DFT results

compound	space group	case	method	remark	result
polar dissociation of an isolated GaCl3(C2H4) molecule to GaCl2(C2H4)⁺ and Cl⁻ by electron impact	-	-	r2SCAN-D4//ωB97X-D3(BJ)	not checked against measurements	thermochemical threshold at 0 K 7.69 eV
clean W(110) surface	-	reaction [C4H7O]* + Ru(tmm)(CO)3 → [C4H7O]Ru(tmm)(CO)2* + CO (Ru(tmm)(CO)3 = tricarbonyl(trimethylenemethane)ruthenium) at a full inhibitor layer of butanal (bound by butanal → C4H7O* + ½ H2; 4.0 per nm²), surface cell area 1.48 nm²	rev-vdW-DF2//r2SCAN+rVV10	not checked against measurements; from a constrained structure, not a true saddle	transition-state energy relative to the separated reactants 2.96 eV; activation energy from the adsorbed state 3.28 eV
In2O3 (amorphous)	-	In atom (bonded to 5 O at 2.06 to 2.18 Å), quenched, defect-free, sample ID 1	LAK on r2SCAN geometries	such values missed their lab check, which had only other elements; a learned potential made the glass	quadrupole coupling constant C_Q of ¹¹⁵In 198 MHz
(0001) surface of β-Si3N4 bearing 6.0 NH2 and 6.0 NH per square nanometer	-	band of the C-H stretch of CH3 bonded to N (mixed with the symmetric C-H stretch of CH3 bonded to N; the 3rd highest in wavenumber of 3 such; 2 modes per cell) at the reacting site after the step N-H* + Hf(NMe2)4 → N-Hf(NMe2)3* + HNMe2, 1.5 nm² surface cell	GGA-PBEsol	not checked against measurements; the product may have lower forms; rough, from few k-points	IIR per cell (in-plane, x + y) 520 km/mol
4-atom Co cluster on the Al(111) surface	-	lowest-energy 3D or upright configuration	r2SCAN+rVV10	-	min. d(Co–Co), intracluster 2.29 Å; shortest distance to a surface Al atom 2.33 Å; total Hirshfeld spin moment of the cluster 6.5 μB; cluster adhesion energy referenced to the unrelaxed gas-phase cluster in its supported shape (positive means bound) 7.46 eV
reaction Ni(CH2CHCH2)Cp(g) + SiH4(g) → NiSi(s) + 8/5 CpH(g) + 11/5 H2(g)	-	-	RPBE//rev-vdW-DF2	this method missed its lab check, putting depositions too far uphill	reaction energy from total electronic energies -1.17 eV; reaction free energy at 200 °C with each gas at 1 bar -2.26 eV; reaction free energy at 300 °C with each gas at 1 bar -2.46 eV; reaction free energy at 400 °C with each gas at 1 bar -2.67 eV
reaction Ru(EtCp)2* + O* → Ru(cyclo[C(CH2CH3)CCHCHCH])(EtCp)* + OH* on Ru(10-15)	-	-	rev-vdW-DF2	-	d(C–H) at the transition state for the bond being cleaved 1.32 Å; d(H–O) at the transition state for the incipient bond 1.29 Å; TS imaginary mode frequency with a frozen slab (absolute value) 1379 cm⁻¹; Bader charge on the adsorbate in the transition state (net) -1.20 e; ZPE correction to Ea,fwd -0.06 eV
3C-SiC	F-43m, #216	Cd substitutional on C, defect density 1e20 cm-3, +1 charge state, 3 unpaired spins, electron-phonon scattering not included	PBEsol (partly with r2SCAN force constants) + T-matrix and Boltzmann transport	the same calculation in r2SCAN missed its lab check on dopants that give free carriers; leaves out scattering by the defect's spin or reorientation; may not be converged in the phonon mesh; from a small supercell, whose images affect the defect strongly	lattice thermal conductivity κL at 300 K in the mass-only approximation for defect scattering 183 W/m·K
InGaZnO4 (amorphous)	-	O atom (bonded to 2 In and 2 Ga; 2.96 Å from the defect) at an O vacancy holding two H (charge 0; as two H on metals; the missing O was bonded to 2 In and 1 Zn; nearest metals In at 2.0 Å, In at 2.4 Å, Zn at 3.2 Å, Ga at 3.3 Å and Ga at 3.6 Å)	r²SCAN	such values missed their lab check; a learned potential made the glass	electric quadrupole coupling constant C_Q of the O-17 nucleus -1.59 MHz; electric-field-gradient (EFG) asymmetry η 0.86
amorphous In-Ga-Zn-O (In:Ga:Zn = 1:2:1)	-	18 In atoms, quenched, defect-free, sample ID 3	r²SCAN	not checked against measurements; a learned potential made the glass	mean In 1s core-level binding-energy shift in the initial-state approximation for the 7 sites bonded to 5 O, with respect to the mean of all In sites 0.09 eV; mean In 1s core-level binding-energy shift in the initial-state approximation for the 11 sites bonded to 6 O, with respect to the mean of all In sites -0.06 eV
the gas-phase dissociation HfFCl⁻ → HfF + Cl⁻	-	-	ωB97M-V//ωB97X-D3(BJ)	not checked against measurements	fragmentation energy at 0 K 2.54 eV
gas-phase dissociative ionization e⁻ + Mo(NtBu)2 → Mo(NtBu)⁺ + NtBu + 2 e⁻	-	-	B2GP-PLYP-D3(BJ)//ωB97X-D3(BJ)	not checked against measurements; a ground state's spin is unsure; spin-contaminated	thermochemical threshold at 0 K 11.12 eV
methylated a-SiO2 representing SiOCH, with surface densities of 2.8 nm⁻² for Si-CH3 and 1.4 nm⁻² for OH	-	reaction O-H* + Ru(PhEt)(Et-chd) → O-Ru(Et-chd)(PhEt·H)* (Ru(PhEt)(Et-chd) = (1-ethyl-1,4-cyclohexadiene)(ethylbenzene)ruthenium), surface cell area 1.45 nm²	r2SCAN+rVV10	one patch of a glass that a learned potential made; the slab may have a lower form	dTS(H–C) of the bond formed in the reaction 1.41 Å; dTS(Ru–O) of the bond formed in the reaction 2.28 Å; dTS(O–H) of the bond cleaved in the reaction 1.22 Å; lower bound for the imaginary normal-mode frequency of the first-order saddle point 1169 cm⁻¹
a 4-atom Cu cluster on Cu(111)	-	lowest heaped or upright form	r2SCAN+rVV10	-	min. d(Cu–Cu), intracluster 2.36 Å; shortest distance to a surface Cu atom 2.41 Å; net Bader charge of the cluster 0.13 e; total Hirshfeld spin moment of the cluster 0.0 μB; cluster adhesion energy referenced to the unrelaxed gas-phase cluster in its supported shape (positive means bound) 7.22 eV
gas-phase addition pathway from MoO2Br2 + HI to MoO(OH)Br2I	-	-	ωB97X-D3(BJ)	-	hydrogen–iodine distance across the broken bond in the product 2.84 Å; Mayer's bond order for the ruptured hydrogen-iodine bond in the reaction product 0.00; r_Mo–I (new bond, product geometry) 2.69 Å; MBO(Mo–I) for the new bond in the product 1.03; r_H–O (new bond, product geometry) 0.97 Å; MBO(H–O) for the new bond in the product 0.93
gas-phase dissociation Hf(NEtMe)3⁻ → Hf(NEtMe)2 + NEtMe⁻	-	-	ωB97M-V//ωB97X-D3(BJ)	not checked against measurements; more diffuse functions might bind the anion more	fragmentation energy at 0 K 3.28 eV
gas-phase reaction Ge(nacnac)2 → Ge(nacnac) + nacnac	-	nacnac: N,N'-dimethyl-2,4-pentanediiminato	a collision-limit estimate on ωB97M(2)//PBE0-D3(BJ)	not checked against measurements; a ground state's spin is unsure	log10 k∞ (s⁻¹), upper bound, 200 °C 7.0; log10 k∞ (s⁻¹), upper bound, 300 °C 9.5; log10 k∞ (s⁻¹), upper bound, 400 °C 11.3
OH-terminated anatase TiO2(001) (4.7 terminal OH nm⁻²)	-	S atom (bonded to H and C, and to Ti of the surface) of intact adsorbed EtSH, surface concentration Γ = 0.78 nm⁻²	r2SCAN on r2SCAN+rVV10 geometries	the real surface's full reconstruction is left out	ground-state Bader charge of S -0.03 e; final-state partial charge on S from Bader analysis, including the charge of the core hole -0.07 e; number of electrons gained by the adsorbate on core-hole formation from Bader analysis, which overestimates the charge transfer 0.20
Cr–Hg pair (neutral atoms, isolated)	-	lowest potential curve found, separated-atom asymptote set to zero	scalar-relativistic LDA	not checked against measurements	energy relative to the separated atoms at R = 0.3 Å 10578.6 eV; energy relative to the separated atoms at R = 0.35 Å 7035.5 eV; energy relative to the separated atoms at R = 0.4 Å 4790.1 eV; energy relative to the separated atoms at R = 0.45 Å 3370.3 eV; energy relative to the separated atoms at R = 0.5 Å 2440.5 eV; energy relative to the separated atoms at R = 0.6 Å 1338.1 eV
Zr5GeSb3	P63/mcm, #193	at the r2SCAN equilibrium geometry	GGA-PBEsol	-	⟨vF⟩ 3.64 ×10⁵ m/s
wurtzite GaN	P63mc	As migration by the interstitial mechanism, path: the lowest for long-range travel within one plane, charge +3	r²SCAN	a rival form or path lies close; it may have changed its form; not checked against measurements	migration energy at -2% biaxial strain in the (001) plane 1.344 eV
amorphous In-Ga-Zn oxide (In:Ga:Zn = 2:1:1)	-	Zn atom (neighbours O at 1.87, 1.93 and 1.96 Å; nearest metal Zn at 3.13 Å; 2.93 Å from the defect) at interstitial H (charge +1; as a hydroxyl; nearest metals Zn at 2.3 Å, Ga at 2.4 Å, Zn at 2.9 Å, Zn at 3.0 Å and In at 3.0 Å)	r²SCAN	such values missed their lab check; a learned potential made the glass; the structure isn't a minimum in HSE06	⁶⁷Zn C_Q 50.4 MHz; electric-field-gradient (EFG) asymmetry η 0.26
solid Sb4O6 (SMILES [O]1[Sb]2[O][Sb]3[O][Sb]1[O][Sb]([O]2)[O]3)	-	molecular crystal, space group Fd-3m, 2 formula units per primitive cell	r2SCAN-D4//rev-vdW-DF2	the same calculation in rev-vdW-DF2 missed its lab check on differences between like compounds	energy of sublimation in the static-lattice approximation 216.2 kJ/mol; enthalpy change on sublimation at 298 K 212.9 kJ/mol; D4 contribution to ΔE_sub (static) 77.2 kJ/mol
trimethyl(pyrrolidino)silane adsorbed on bare Co(0001)	-	adsorbed without dissociation, 0.68/nm²	r2SCAN+rVV10	at best metastable, as a reacted form is lower in r2SCAN+rVV10	E_def,surf 0.27 eV; E_def(adsorbate) 0.30 eV; adsorbate-slab interaction energy, excluding deformation energies -1.75 eV; non-local dispersion part of the adsorption energy -0.77 eV